DFT results

Calculations on a (100) slab of Zr2ZnIn (t_film ≈ 11 Å, surface ∥ parent {110}_tet, Sn replacing the outermost In) with r²SCAN yield a work function Φ of 3.86 eV.

Calculations on MoAlB4 (Immm) with r²SCAN+SOC yield a near-Fermi-level density of states (DOS, window half-width ≈ 0.4 eV) of 0.263 states/eV per atom.

Calculations on a neutral Si vacancy (site 5 of 5) in GeSi5 (P-6m2) (48-site supercell, μ_Si at the Si-rich limit) with MACE-MPA-0 (machine-learned potential) (remark: doubtful: the cell, or its vacuum, may be too small for this result) yield a formation enthalpy of 2.87 eV.

With r²SCAN, we obtain for CsRbCa2Bi2 (P4mm) a polycrystalline shear modulus in the Voigt-Reuss-Hill approximation of 8.69 GPa, a VRH Young's modulus of 22.29 GPa, an elastic stiffness c11 of 36.05 GPa, an elastic stiffness c12 of 4.83 GPa, an elastic stiffness c13 of 11.58 GPa and an elastic stiffness c33 of 26.21 GPa.

Calculations on a neutral Mg-on-Rh antisite in Mg4Rh2Ag3 (P-3m1) (36-atom host supercell) with PBEsol yield a near-Fermi-level density of states (DOS, window half-width ≈ 0.4 eV) of 0.337 states/eV per atom.

Calculations on Ruddlesden–Popper Sr3V2O7 with HSE06 yield a near-Fermi-level density of states (DOS, window half-width ≈ 0.4 eV) of 0.236 states/eV per atom.

With PBEsol, we obtain for a neutral F interstitial in TlTaF6 (R-3m) (24-atom cell) a net magnetic moment of the simulation cell (spin only) of 1 μB and a largest on-site spin moment of 0.454 μB.

With LDA, we obtain for the (0 0 1) face of TiCo4Ge6 (I-42m) (12.7 Å slab) (remark: doubtful: it includes the strain energy of another functional's geometry) a γ_surf of 1.82 J/m².

Calculations on the (11-20) face of Mo2CSi (P-6m2) (7.4 Å slab) with r²SCAN yield a mean nearest-neighbour (NN) spacing of 2.193 Å, a slab thickness between the outermost nuclei of 6.024 Å and a shortest interatomic distance of 1.974 Å.

Calculations on Cu substituting for Al in MgAl2O4 spinel (Fd-3m) (1 in 16) with r²SCAN yield a substitution energy of 7.03 eV.

Calculations on Ba3HfZr2P6 (C2/m) with vdW-DF3-opt1 yield a volume per atom of 24.1 A^3/atom.

Calculations on a neutral Cu vacancy in TiNi5Cu2 (I4/mmm) (32-atom host supercell) with LDA yield a near-Fermi-level density of states (DOS, window half-width ≈ 0.4 eV) of 0.937 states/eV per atom.

With PBEsol, we obtain for Bi4S3O3 (Cc) an average nearest-neighbor distance around O (CN = 3) of 2.259 Å and an average nearest-neighbor distance around S (CN = 3) of 2.812 Å.

With PBEsol, we obtain for the (0 0 1) face of VGe2O6 (C2/c) (7.8 Å slab) a largest on-site spin moment of 1.475 μB.

Calculations on Ba4Ti4P7N (I-42m) with MACE-MPA-0 (machine-learned potential) yield a polycrystalline transverse sound velocity of 2.059 km/s and a Debye characteristic temperature from elastic data of 237.5 K.

Calculations on an In substitutional on Mg in half-Heusler MgNiSb (on 1 of 8 sublattice sites) with optPBE-vdW yield a near-Fermi-level density of states (DOS, window half-width ≈ 0.4 eV) of 0.468 states/eV per atom.

With rVV10, we obtain for Sb substituting for Se (site 1 of 2) in Sn3S4Se2 (P3m1) (1 in 14) a substitution energy of 1.64 eV.

Calculations on the (1 0 0) face of SnO2 (Pnma) (9.2 Å slab) with HISS yield an E_vac − E_VBM of 8.65 eV. When SnO2 (P42/mnm) is measured, the ionisation energy is 8.6 eV.

Calculations on a (110) slab of LaCoPdP2 (~8 Å slab cut parallel to the {100} planes of the tetragonal parent structure) with PBEsol yield a near-Fermi-level density of states (DOS, window half-width ≈ 0.2 eV) of 0.646 states/eV per atom.

Calculations on V6CuAg3 (Amm2) with r²SCAN yield a volume per atom of 14.3 A^3/atom.

Calculations on Nb6AlGa (Pm-3) with MS0 yield a calculated bandgap of 0.00 eV.

With rVV10, we obtain for a two-dimensional structure of AgC4N3 (Ima2) (1L) an energy of cleavage of 0.30 J/m².

With r²SCAN+D3(BJ)-ATM, we obtain for C substituting for N in SrTaNO2 (I4cm) (1 in 8) a net magnetic moment of the simulation cell (spin only) of 1 μB and a largest on-site spin moment of 0.418 μB.

Calculations on a neutral Si-on-Ru antisite in MgRuSi4 (Fmmm) (24-atom cell) with WC yield a near-Fermi-level density of states (DOS, window half-width ≈ 0.4 eV) of 0.357 states/eV per atom.